First-principles data

Calculations on n-type conduction in Ba2ZnN2 (I4/mmm) with HSE06 + spin-orbit coupling yield a thermoelectric power at 900 K and a carrier density of 1e+18 cm⁻³ of -647 uV/K, a thermoelectric power at 900 K and a carrier density of 1e+19 cm⁻³ of -458 uV/K, a thermoelectric power at 900 K and a carrier density of 1e+20 cm⁻³ of -264 uV/K and a thermoelectric power at 900 K and a carrier density of 1e+21 cm⁻³ of -96 uV/K.
Calculations on p-type carriers in LaYCrN4 (P21/m) with r2SCAN + spin-orbit coupling yield a thermoelectric power at 900 K and a carrier density of 1e+18 cm⁻³ of 728 uV/K, a thermoelectric power at 900 K and a carrier density of 1e+19 cm⁻³ of 530 uV/K, a thermoelectric power at 900 K and a carrier density of 1e+20 cm⁻³ of 333 uV/K and a thermoelectric power at 900 K and a carrier density of 1e+21 cm⁻³ of 140 uV/K.
With r2SCAN + spin-orbit coupling, we obtain for p-type carriers in TlErS2 (R-3m) a thermoelectric power at 900 K and a carrier density of 1e+18 cm⁻³ of 527 uV/K, a thermoelectric power at 900 K and a carrier density of 1e+19 cm⁻³ of 331 uV/K and a thermoelectric power at 900 K and a carrier density of 1e+20 cm⁻³ of 154 uV/K.
With r2SCAN + spin-orbit coupling, we obtain for holes in Ca3AlAs3 (Pnma) (remark: The undoped crystal's own electrons and holes change the coefficient by 10 μV/K or more up to 10¹⁸ per cm³ at 900 K, and the second set's often at heavier doping and lower temperature too. Those values hang on the gap, and on giving electrons and holes the same relaxation time. r2SCAN usually makes a gap too narrow. HSE06 gives these bands a gap of 1.26 eV) a thermoelectric power at 900 K and a carrier density of 1e+18 cm⁻³ of 561 uV/K, a thermoelectric power at 900 K and a carrier density of 1e+19 cm⁻³ of 440 uV/K, a thermoelectric power at 900 K and a carrier density of 1e+20 cm⁻³ of 253 uV/K and a thermoelectric power at 900 K and a carrier density of 1e+21 cm⁻³ of 113 uV/K.
With r2SCAN + spin-orbit coupling, we obtain for holes in BaGaAlS4 (P4/nbm) a thermoelectric power at 900 K and a carrier density of 1e+18 cm⁻³ of 746 uV/K, a thermoelectric power at 900 K and a carrier density of 1e+19 cm⁻³ of 547 uV/K, a thermoelectric power at 900 K and a carrier density of 1e+20 cm⁻³ of 350 uV/K and a thermoelectric power at 900 K and a carrier density of 1e+21 cm⁻³ of 163 uV/K.
With r2SCAN + spin-orbit coupling, we obtain for n-type conduction in CsSn2Cl5 (I4/mcm) a thermoelectric power at 900 K and a carrier density of 1e+18 cm⁻³ of -687 uV/K, a thermoelectric power at 900 K and a carrier density of 1e+19 cm⁻³ of -489 uV/K, a thermoelectric power at 900 K and a carrier density of 1e+20 cm⁻³ of -298 uV/K and a thermoelectric power at 900 K and a carrier density of 1e+21 cm⁻³ of -140 uV/K.
Calculations on electrons in AsSe2 (C2/m) with HSE06 + spin-orbit coupling yield a thermoelectric power at 900 K and a carrier density of 1e+18 cm⁻³ of -550 uV/K, a thermoelectric power at 900 K and a carrier density of 1e+19 cm⁻³ of -376 uV/K, a thermoelectric power at 900 K and a carrier density of 1e+20 cm⁻³ of -199 uV/K and a thermoelectric power at 900 K and a carrier density of 1e+21 cm⁻³ of -90 uV/K.
With HSE06 + spin-orbit coupling, we obtain for electrons in Na2ZnS2 (Ibam) a thermoelectric power at 900 K and a carrier density of 1e+18 cm⁻³ of -468 uV/K, a thermoelectric power at 900 K and a carrier density of 1e+19 cm⁻³ of -274 uV/K and a thermoelectric power at 900 K and a carrier density of 1e+20 cm⁻³ of -108 uV/K.
Calculations on electrons in BaNiO2 (Cmcm) with r2SCAN+U + spin-orbit coupling yield a thermoelectric power at 900 K and a carrier density of 1e+18 cm⁻³ of -826 uV/K, a thermoelectric power at 900 K and a carrier density of 1e+19 cm⁻³ of -628 uV/K, a thermoelectric power at 900 K and a carrier density of 1e+20 cm⁻³ of -430 uV/K and a thermoelectric power at 900 K and a carrier density of 1e+21 cm⁻³ of -236 uV/K.
Calculations on n-type conduction in Bi2MgTe4 (R-3m) with HSE06 + spin-orbit coupling yield a thermoelectric power at 900 K and a carrier density of 1e+18 cm⁻³ of -95 uV/K, a thermoelectric power at 900 K and a carrier density of 1e+19 cm⁻³ of -157 uV/K and a thermoelectric power at 900 K and a carrier density of 1e+20 cm⁻³ of -138 uV/K.
With r2SCAN + spin-orbit coupling, we obtain for p-type carriers in AlNbO4 (P2/c) a thermoelectric power at 900 K and a carrier density of 1e+18 cm⁻³ of 854 uV/K, a thermoelectric power at 900 K and a carrier density of 1e+19 cm⁻³ of 655 uV/K, a thermoelectric power at 900 K and a carrier density of 1e+20 cm⁻³ of 457 uV/K and a thermoelectric power at 900 K and a carrier density of 1e+21 cm⁻³ of 262 uV/K.
Calculations on n-type conduction in ordered BeTe0.6Se0.4 (I-4m2) with HSE06 + spin-orbit coupling yield a thermoelectric power at 900 K and a carrier density of 1e+18 cm⁻³ of -603 uV/K, a thermoelectric power at 900 K and a carrier density of 1e+19 cm⁻³ of -406 uV/K, a thermoelectric power at 900 K and a carrier density of 1e+20 cm⁻³ of -219 uV/K and a thermoelectric power at 900 K and a carrier density of 1e+21 cm⁻³ of -81 uV/K.
With r2SCAN + spin-orbit coupling, we obtain for p-type carriers in K2AlF5 (P4/mmm) (remark: The holes are so heavy that they may hop rather than move in bands, which the calculation assumes) a thermoelectric power at 900 K and a carrier density of 1e+18 cm⁻³ of 835 uV/K, a thermoelectric power at 900 K and a carrier density of 1e+19 cm⁻³ of 637 uV/K, a thermoelectric power at 900 K and a carrier density of 1e+20 cm⁻³ of 438 uV/K and a thermoelectric power at 900 K and a carrier density of 1e+21 cm⁻³ of 238 uV/K.
With HSE06, we obtain for n-type conduction in LiTbO2 (Pnma) a thermoelectric power at 900 K and a carrier density of 1e+18 cm⁻³ of -705 uV/K, a thermoelectric power at 900 K and a carrier density of 1e+19 cm⁻³ of -507 uV/K, a thermoelectric power at 900 K and a carrier density of 1e+20 cm⁻³ of -312 uV/K and a thermoelectric power at 900 K and a carrier density of 1e+21 cm⁻³ of -141 uV/K.
With r2SCAN + spin-orbit coupling, we obtain for holes in Ba5Sb3F (I4/mcm) (remark: The undoped crystal's own electrons and holes change the coefficient by 10 μV/K or more up to 10¹⁸ per cm³ at 900 K, and the second set's often at heavier doping and lower temperature too. Those values hang on the gap, and on giving electrons and holes the same relaxation time. r2SCAN usually makes a gap too narrow. HSE06 gives these bands a gap of 0.95 eV) a thermoelectric power at 900 K and a carrier density of 1e+18 cm⁻³ of 224 uV/K, a thermoelectric power at 900 K and a carrier density of 1e+19 cm⁻³ of 383 uV/K, a thermoelectric power at 900 K and a carrier density of 1e+20 cm⁻³ of 207 uV/K and a thermoelectric power at 900 K and a carrier density of 1e+21 cm⁻³ of 53 uV/K.
With HSE06 + spin-orbit coupling, we obtain for n-type conduction in Zn2Ga2O5 (R3m) a thermoelectric power at 900 K and a carrier density of 1e+18 cm⁻³ of -465 uV/K, a thermoelectric power at 900 K and a carrier density of 1e+19 cm⁻³ of -270 uV/K and a thermoelectric power at 900 K and a carrier density of 1e+20 cm⁻³ of -105 uV/K.
With HSE06 + spin-orbit coupling, we obtain for n-type conduction in Zn4B6O12Se (I-43m) a thermoelectric power at 900 K and a carrier density of 1e+18 cm⁻³ of -544 uV/K, a thermoelectric power at 900 K and a carrier density of 1e+19 cm⁻³ of -347 uV/K and a thermoelectric power at 900 K and a carrier density of 1e+20 cm⁻³ of -164 uV/K.
Calculations on n-type conduction in TeSe4 (Cc) with HSE06 + spin-orbit coupling yield a thermoelectric power at 900 K and a carrier density of 1e+18 cm⁻³ of -466 uV/K, a thermoelectric power at 900 K and a carrier density of 1e+19 cm⁻³ of -524 uV/K, a thermoelectric power at 900 K and a carrier density of 1e+20 cm⁻³ of -329 uV/K and a thermoelectric power at 900 K and a carrier density of 1e+21 cm⁻³ of -132 uV/K.
Calculations on holes in BaTa2N4 (Cc) with HSE06 + spin-orbit coupling yield a thermoelectric power at 900 K and a carrier density of 1e+18 cm⁻³ of 780 uV/K, a thermoelectric power at 900 K and a carrier density of 1e+19 cm⁻³ of 582 uV/K, a thermoelectric power at 900 K and a carrier density of 1e+20 cm⁻³ of 384 uV/K and a thermoelectric power at 900 K and a carrier density of 1e+21 cm⁻³ of 189 uV/K.
With r2SCAN + spin-orbit coupling, we obtain for p-type carriers in ReP3 (Pnma) (remark: The undoped crystal's own electrons and holes change the coefficient by 10 μV/K or more up to 10¹⁸ per cm³ at 300 K, up to 10²⁰ at 600 K and up to 10²⁰ at 900 K, and the second set's often at heavier doping and lower temperature too. Those values, of which some even have their sign reversed, hang on the gap, and on giving electrons and holes the same relaxation time. r2SCAN usually makes a gap too narrow. HSE06 gives these bands a gap of 0.39 eV) a thermoelectric power at 900 K and a carrier density of 1e+18 cm⁻³ of -50 uV/K, a thermoelectric power at 900 K and a carrier density of 1e+19 cm⁻³ of -36 uV/K, a thermoelectric power at 900 K and a carrier density of 1e+20 cm⁻³ of 76 uV/K and a thermoelectric power at 900 K and a carrier density of 1e+21 cm⁻³ of 112 uV/K.
Calculations on p-type carriers in CaCd2Sb2 (P-3m1) with r2SCAN + spin-orbit coupling (remark: The undoped crystal's own electrons and holes change the coefficient by 10 μV/K or more up to 10¹⁸ per cm³ at 600 K and up to 10¹⁹ at 900 K, and the second set's often at heavier doping and lower temperature too. Those values, of which some even have their sign reversed, hang on the gap, and on giving electrons and holes the same relaxation time. r2SCAN usually makes a gap too narrow. HSE06 gives these bands a gap of 0.56 eV) yield a thermoelectric power at 900 K and a carrier density of 1e+18 cm⁻³ of -91 uV/K, a thermoelectric power at 900 K and a carrier density of 1e+19 cm⁻³ of 180 uV/K and a thermoelectric power at 900 K and a carrier density of 1e+20 cm⁻³ of 182 uV/K.
With r2SCAN + spin-orbit coupling, we obtain for p-type carriers in LaSbO4 (P21/c) a thermoelectric power at 900 K and a carrier density of 1e+18 cm⁻³ of 815 uV/K, a thermoelectric power at 900 K and a carrier density of 1e+19 cm⁻³ of 616 uV/K, a thermoelectric power at 900 K and a carrier density of 1e+20 cm⁻³ of 419 uV/K and a thermoelectric power at 900 K and a carrier density of 1e+21 cm⁻³ of 226 uV/K.
Calculations on holes in Na3P3O6N3H3·H2O (C2) with r2SCAN + spin-orbit coupling (remark: The holes are so heavy that they may hop rather than move in bands, which the calculation assumes) yield a thermoelectric power at 900 K and a carrier density of 1e+18 cm⁻³ of 805 uV/K, a thermoelectric power at 900 K and a carrier density of 1e+19 cm⁻³ of 606 uV/K, a thermoelectric power at 900 K and a carrier density of 1e+20 cm⁻³ of 408 uV/K and a thermoelectric power at 900 K and a carrier density of 1e+21 cm⁻³ of 210 uV/K.
With HSE06 + spin-orbit coupling, we obtain for n-type conduction in Na4OI2 (I4/mmm) a thermoelectric power at 900 K and a carrier density of 1e+18 cm⁻³ of -478 uV/K, a thermoelectric power at 900 K and a carrier density of 1e+19 cm⁻³ of -283 uV/K and a thermoelectric power at 900 K and a carrier density of 1e+20 cm⁻³ of -114 uV/K.